Calculations on Pd2PtAl (P4/mmm) with HSE06 (remark: doubtful: it includes the strain energy of another functional's geometry) yield an excess enthalpy over a mechanical mixture of Pm-3m Pt₃Al and Pm-3m Pd₃Al of 5.992 meV atom⁻¹.